Computed values

* NaHf₃N₄ (0001) surface (space group P6₃/mmc): the study of adsorption in HSE06 (starting from r²SCAN's structures) H adsorption energy (HSE06) -0.21 eV